Simulation summary

* cadmium iodide, sheet: r²SCAN+rVV10 mean in-plane stiffness (2D Young's modulus) 26.53 N/m
* ZnHgTe₂ (space group R3m), +1.2% biaxial strain in the (0001) plane: PBEsol+D3(BJ) calculated band gap 0.00 eV